Simulation summary

r2SCAN+rVV10 gives AlMe3 adsorbed on bare α-Al2O3(0001) (not dissociated, surface concentration 0.73E14 cm-2) (remark: at best metastable, as a reacted form is lower in r2SCAN+rVV10) a Bader net charge on the adsorbed molecule or its fragments of 0.11 e and a ΔE_vac on adsorption of -0.41 eV.
r2SCAN+rVV10 gives SiH2(NEt2)2 adsorbed on bare AlN(10-10) (not dissociated, surface concentration 0.59E14 cm-2) (remark: not checked against measurements; partly dissociated, with a bond stretched by over 18%) an adsorption energy (negative if bound) of -4.53 eV.
BEEF-vdW on rescaled rev-vdW-DF2 geometries predicts that W_Co in CoSi(100) (Co/Si-terminated, site depth 0.1 Å) (remark: the same calculation in rev-vdW-DF2 missed its lab check on pure metals) has an E_seg (vs. equivalent site 4.3 Å deep, negative when this site is preferred) of -0.30 eV.
r2SCAN+rVV10 gives an isolated O adatom on clean Ta-terminated θ-TaN(0001) (remark: this method missed its lab check on barriers; the program warned about an electronic state; the slab's magnetism may be an artefact) a minimum activation energy for surface diffusion by hopping of 0.794 eV.
optB88-vdW//rev-vdW-DF2 predicts that the CH3CH2C adsorbate on Mo(321) (remark: the same calculation in rev-vdW-DF2 missed its lab check) has a formation energy w.r.t. CH4(g) + H2(g) of 1.40 eV.
ωB97M-V/SMD//B3LYP-D4 gives the fifth transition state in the aqueous cleavage of the Si-N bond of Si(NH2)2F-NH2 (a cluster model of silicon nitride) by water (helped by H3PO4) (3 further explicit waters, etchant at 1 mol/L, associative path; at this point: Si-N breaks) a Wiberg bond index of the Si–N bond to the leaving group of 0.07, a charge of the central Si in Knizia's intrinsic atomic orbital scheme of 1.89 e and a leaving-nitrogen IAO charge of -0.86 e.
transition-state theory on RPBE//r2SCAN+rVV10 predicts that the etch step F2(g) → F (on a further Si) + F (on its neighbour Si and the site's own Ge), with the surface's Si-Ge (the named bond) parted (the first reaction of F2 near the Ge-Si back bond of (*Si)2(*SiF)GeF; Ge in place of the reacting Si atom) on Si(100)(2×1)-F, one F atop each dimer atom (lateral cell area of 1.18 nm²) (remark: r2SCAN+rVV10 missed its lab check on barriers; another bond may react more easily) has a log10 of the rate per vacant site in s⁻¹ for barrier crossing from the gas phase, 1 Torr and 25 °C of -3.5, a log10 of the rate per vacant site in s⁻¹ for barrier crossing from the gas phase, 1 Torr and 250 °C of -0.6 and a log10 of the rate per vacant site in s⁻¹ for barrier crossing from the gas phase, 1 Torr and 600 °C of 1.1.
LAK on r2SCAN geometries gives a Zn atom (bonded to 5 O; to 4 O without the defect; 2.00 Å from the defect) at an O vacancy (charge +2; the missing O was bonded to 1 In and 3 Zn; nearest metals Zn at 2.0 Å, Zn at 2.0 Å, Zn at 2.3 Å, In at 2.7 Å and In at 3.3 Å) in indium zinc oxide (amorphous, 2 In per 1 Zn) (remark: such values missed their lab check; a learned potential made the glass) a C_Q(⁶⁷Zn) of -15.1 MHz.
HSE06 ΔSCF on r2SCAN geometries gives a Zn atom (neighbours O at 1.94 and 1.96 Å; H at 1.75 Å; nearest metal Ga at 2.56 Å; 1.34 Å from the defect) at an O vacancy holding one H (charge -1; as H on metal; the missing O was bonded to 1 Ga and 2 Zn; nearest metals Zn at 1.3 Å, Zn at 1.6 Å, Ga at 1.7 Å, In at 3.1 Å and Zn at 3.5 Å) in amorphous InGaZnO4 of low density (5.24 g/cm³) (remark: not checked against measurements; a learned potential made the glass; metals trap two of the electrons, and in HSE06 such forms are almost never as stable as charge +1; without the cell's charged background, about 0.2 eV higher per unit of positive charge) a Zn 2p binding energy relative to the average for zinc in the defect-free film of 0.01 eV.
B3LYP-D4/C-PCM with no outer waters predicts that aqueous [AuCl3]²⁻ (trigonal planar, singlet) has a highest harmonic vibrational frequency of 217 1/cm.
r2SCAN+rVV10 predicts that the etch step (*N)2(*NH)Si(OH) + HF(g) + NH3(g) → (*N)(*NH)SiF(OH) + *NH + NH3(g) (HF breaking the Si-N back bond (to *N), with NH3 as the proton's relay) on (0001)-oriented β-Si3N4 covered by OH and NH species at respective areal densities of 6.0 and 6.0 per nm² (periodic slab with a lateral area of 1.50 nm²) (remark: the surface is metastable, as it has a lower form) has a Δμ per cell along the outward normal (final minus initial surface, any gaseous product removed) of 0.18 e Å.
HSE06 (partly with r2SCAN force constants) + T-matrix and Boltzmann transport gives P on B's site in cubic BAs (F-43m) (neutral, 1e20 defects/cm³) (remark: the same calculation in r2SCAN missed its lab check; rough, as its electronic state depends on the k-points; the force constants are rough) a mean phonon-defect scattering rate at 1.5 THz (mass perturbation only) of 0.016 ns⁻¹, a mean phonon-defect scattering rate at 2 THz (mass perturbation only) of 0.054 ns⁻¹, a mean phonon-defect scattering rate at 3 THz (mass perturbation only) of 0.35 ns⁻¹, a mean phonon-defect scattering rate at 4 THz (mass perturbation only) of 1.9 ns⁻¹, a mean phonon-defect scattering rate at 6 THz (mass perturbation only) of 4.4 ns⁻¹ and a mean phonon-defect scattering rate at 8 THz (mass perturbation only) of 1.2 ns⁻¹.
r2SCAN+rVV10 gives layered hexagonal AlN (constrained planar) with 8.33% of the cations replaced by B in complete columns along the c axis (no external stress, supercell composition Al44B4N48) (remark: not checked against measurements) a cell parameter a of 3.218 Å and a c-axis length of 4.197 Å.
DD-RSH-CAM gives the point defect Ge_Zn in zinc-blende TeZn a shortest Ge–Te bond length, q = +2 of 2.60 Å, a Ge off-site displacement, q = +2 of 0.02 Å, a shortest Ge–Te bond length, q = +1 of 2.70 Å, a Ge off-site displacement, q = +1 of 0.04 Å, a shortest Ge–Te bond length, q = 0 of 2.77 Å and a Ge off-site displacement, q = 0 of 0.43 Å.
PBEsol + non-self-consistent spin-orbit coupling on rescaled r2SCAN geometries predicts that a free-standing 1.78 nm thick (111) film of Ir (Fm-3m, #225) (8-layer slab at 300 K, current in the [1-21] direction) (remark: not checked against measurements) has a ballistic-limit G/W of 36.3 G₀/nm, a Sharvin conductance per unit cross section G_Sh/A of 1.59 ×10¹⁵ S/m², a ballistic G/A as a fraction of the bulk value of 0.828 and an electrical conductivity normalized to the bulk value for the same constant relaxation time of 0.667.
ωB97M(2)//PBE0-D3(BJ) gives the gas-phase reaction MgF2 + H2O → MgF(OH) + HF (remark: not checked against measurements) an enthalpy of reaction at 298 K of 56.8 kJ/mol.
HSE06 on r2SCAN geometries gives an In atom (neighbours O at 2.08, 2.16, 2.18, 2.18 and 2.28 Å; H at 1.94 Å; nearest metal Ga at 3.09 Å; 1.94 Å from the defect) at an O vacancy holding one H (charge -1; as H on metal; the missing O was bonded to 3 In and 1 Ga; nearest metals Ga at 2.0 Å, In at 2.3 Å, In at 2.3 Å, In at 2.8 Å and Zn at 3.5 Å) in amorphous 3:2:1 indium-gallium-zinc oxide (remark: such values missed their lab check, which had only other elements; a learned potential made the glass; it may ionize in a larger cell; metals trap two of the electrons, and in HSE06 such forms are almost never as stable as charge +1; includes a lasting rearrangement of the glass) a QCC C_Q for In-115 of 169 MHz and an asymmetry η_Q of the quadrupole coupling tensor of 0.60.
harmonic transition-state theory on optB88-vdW//rev-vdW-DF2 predicts that the reaction Sc(Cp)* → Sc(cyclo[CCHCHCHCH])* + H* on Al/Sc-terminated Al3Sc(111) precovered with 13.8 Al per nm² (simulation cell of 1.16 nm² in the surface plane) (remark: the same calculation in rev-vdW-DF2 missed its lab check on clean surfaces' barriers; the surface itself rearranges) has a log10 of the reverse rate constant in s⁻¹ at 300 °C, per site at unit coverages of 1.8.
DFT-r2SCAN predicts that a free-standing 0.43 nm thick (111) film of AlRu (Pm-3m, #221) (5 atomic layers, Al-terminated on both sides, T = 300 K, transport along [1-21]) (remark: not checked against measurements; magnetic here, unlike the bulk, perhaps spuriously; functionals differ widely on its moments) has a G_ball/W (ΔE_F = -0.2 eV) of 4.64 G₀/nm, a G_ball/W (ΔE_F = -0.1 eV) of 4.62 G₀/nm, a G_ball/W (ΔE_F = +0.1 eV) of 4.78 G₀/nm and a G_ball/W (ΔE_F = +0.2 eV) of 4.35 G₀/nm.
PBEsol on rescaled r2SCAN geometries gives a free-standing 2.35 nm thick (10-10) film of Ru (P63/mmc, #194) (20 atomic layers, Ru termination top and bottom, bulk-truncated d_12 = 0.78 Å) (remark: this method missed its lab check on elements' work functions) a Φ of 4.90 eV.
RPBE//r2SCAN+rVV10 gives the etch step (*O)3Si(NH2) + HF(g) + H2O(g) → (*O)3SiF + H2O(g) + NH3(g) (HF replacing NH2, with H2O as the proton's relay) on low-cristobalite SiO2(101) carrying 4.9 single silanol (≡Si–OH) sites per nm² (periodic slab with a lateral area of 1.63 nm²) (remark: not checked against measurements) a simultaneous adsorption energy of both reactant molecules (below zero when bound) of -0.89 eV, an energy of reaction for infinitely separated reactants and products of -0.76 eV, a reaction energy from separated reactants to separated products at the most favorable site found of -0.84 eV, a reaction energy from separated reactants to adsorbed products of -1.53 eV and a desorption energy E_des of both gas-phase products of 0.76 eV.
r2SCAN+rVV10 predicts that monoclinic Hf0.75Zr0.25O2, space group P21/c (stress-free, Hf24Zr8O64 SQS supercell, one configuration) has a monoclinic angle of 99.2 ° and a volume per cation of 34.44 Å3.
binary-encounter-Bethe (BEB) theory on Hartree-Fock orbitals with an ωB97M-V threshold predicts that gaseous AsH(NH2) (name: amidohydridoarsenic) (remark: not checked against measurements) has an electron-impact TICS at 8 eV of 0.0654 Å², an electron-impact TICS at 10 eV of 0.395 Å², an electron-impact TICS at 12 eV of 0.877 Å², an electron-impact TICS at 15 eV of 1.87 Å², an electron-impact TICS at 20 eV of 3.42 Å² and an electron-impact TICS at 30 eV of 5.49 Å².
transition-state theory on optB88-vdW//r2SCAN+rVV10 predicts that the reaction AlMe2(OiPr) → C5H12AlO* + H* (by C-H scission, with the H going to the surface's N; AlMe2(OiPr) = isopropoxodimethylaluminium) on clean TiN(100) (1.16 nm² supercell, gas pressure 10 Pa) (remark: r2SCAN+rVV10 missed its lab check on sticking probabilities; the product can fall back, so it assumes a further step that takes 1 s) has a log10 of the net rate per site in s⁻¹ at 150 °C, ignoring competing reactions of -16.0, a log10 of the net rate per site in s⁻¹ at 250 °C, ignoring competing reactions of -13.1, a log10 of the net rate per site in s⁻¹ at 350 °C, ignoring competing reactions of -11.1 and a log10 of the net rate per site in s⁻¹ at 450 °C, ignoring competing reactions of -9.7.